When Ga substituting for Al (next to 9 Al and 3 Ni) in NiAl (P-3m1) (1 in 27) is calculated with GGA-PBEsol (remark: doubtful), the electron spin polarization in an energy window around EF is -23.52 % and the maximum local spin moment is 0.455 μB.
We ran GGA-PBEsol on W substituting for Ti in TiTaCo3Cu (R3m) (1 in 4) and found that its unit cell dimension a is 4.735 Å, its c is 11.32 Å, its mean dopant–neighbour distance over the 16 closest atoms is 2.774 Å and its per-atom volume change ΔV/V0 is -0.055 %.
When Sc2V2O7 (C2/m) is calculated with HSE06, the smallest interatomic separation is 1.737 Å.
We ran r²SCAN on Cs3Rb2I5 (C2/m, No. 12) and found that its hole conductivity effective mass (directional harmonic mean) is 1.318 m_0.
When a (100)-oriented surface of ZrNbNO3 (P21, No. 4) (5.0 Å film) is calculated with r²SCAN, the computed smallest valence-to-conduction band gap at the same k-point is 2.917 eV.
When Mn4Pd8MgInBi2 (C2/m, No. 12) is calculated with r²SCAN, the mean density of states in a window of roughly ±0.4 eV centred on EF is 0.364 states/eV per atom, the electron spin polarization in an energy window around EF is -10.48 %, the maximum local spin moment is 4.343 μB and the mixing energy relative to Mn2Pd4InBi and Mn2Pd4MgBi in the R-3m structure is -1.041 meV atom⁻¹.
When a (10-10)-oriented surface of UPtIn (P-62m, No. 189) (12.6 Å film) is calculated with PET-OMat-S (machine-learned potential), the surface formation energy is 1.19 J m⁻².
When Pb on the Mg site (Pb(Mg)) (13-fold site) in Mg6PtGa2 (P31m, No. 157) (1 in 36) is calculated with GGA-PBEsol, the unit cell dimension a is 7.741 Å, the c is 3.325 Å, the mean dopant–neighbour distance over the 13 closest atoms is 3.168 Å and the per-atom volume change ΔV/V0 is 1.305 %.
When the neutral O interstitial (O(i)) in Ga7As5Sb2 (P1, No. 1) (28-atom cell) is calculated with PBEsol0, the computed largest energy gap near the Fermi level is 1.467 eV and the computed highest occupied to lowest unoccupied eigenvalue gap is 1.467 eV.
When the (110) surface of Y5PdIn4 (P4/mmm) (5.0 Å film) is calculated with PET-OMAD-S (machine-learned potential), the surface formation energy is 0.87 J m⁻².
When a (110)-oriented surface of Ti3TaRu2 (P4/mmm, No. 123) (8.6 Å film) is calculated with SOGGA (remark: doubtful: it includes the strain energy of another functional's geometry), the surface formation energy is 2.68 J m⁻².
When a (110)-oriented surface of LaYS3 (P21/m, No. 11) (10.6 Å film) is calculated with WC, the electron affinity is 4.38 eV.
When the neutral O vacancy (V(O)) (next to 1 Mn, 1 Sb and 1 Sn) in MnSnSb2O8 (Cmmm, No. 65) (24-atom cell, from the pure elements) is calculated with HSE06 (remark: not the ground state; doubtful: it includes the strain energy of another functional's geometry), the formation energy E_f is 3.43 eV.
We ran DD-RSH-CAM on InAlN2 (Pmn21, No. 31) and found that its computed largest energy gap near the Fermi level is 2.604 eV and its computed highest occupied to lowest unoccupied eigenvalue gap is 2.604 eV. Experiment gives Al0.5In0.5N (alloy, wurtzite, P63mc) an optical gap of 2.56 eV (film, sputtered on sapphire, degenerate n-type 10^20-10^21 cm-3, Burstein-Moss shifted).
We ran optPBE-vdW on the (101) surface of Cs2TeCl4I2 (I4/mmm) (18.8 Å film) and found that its electron affinity is 3.88 eV.
When orthorhombic WP2 is calculated with GGA-PBEsol, the mean density of states in a window of roughly ±0.4 eV centred on EF is 0.181 states/eV per atom.